DFT results

Measurements on AlF3 (R-3c) find a band gap of 11.0 eV (approximate value). rhombohedral aluminium trifluoride was studied in DFT (PBEsol), where its computed Eg (direct) equals 7.676 eV.